Computed values

At the LAK on r²SCAN geometries level, an O atom (bonded to 2 In, 1 Ga and 1 Zn; 2.94 Å from the defect) at an O vacancy (charge 0; the missing O was bonded to 2 In and 1 Zn; nearest metals In at 1.8 Å, Zn at 2.2 Å, In at 2.5 Å, Ga at 3.3 Å and In at 3.6 Å) in low-density a-InGaZnO4 (ρ = 4.75 g/cm³) (remark: such values missed their lab check; a learned potential made the glass; includes a lasting rearrangement of the glass) shows a ¹⁷O QCC (C_Q) of 2.82 MHz. At the HSE06 on r²SCAN geometries level, an O atom (bonded to 2 In and 2 Zn; 2.75 Å from the defect) at an O vacancy holding two H (charge +2; as one H on metal and a hydroxyl; the missing O was bonded to 4 In; nearest metals In at 2.0 Å, In at 2.2 Å, In at 2.3 Å, In at 2.5 Å and Ga at 3.5 Å) in amorphous In-Ga-Zn-O (In:Ga:Zn = 3:1:2) (remark: such values missed their lab check; a learned potential made the glass; includes a lasting rearrangement of the glass) shows a ¹⁷O QCC (C_Q) of -1.98 MHz.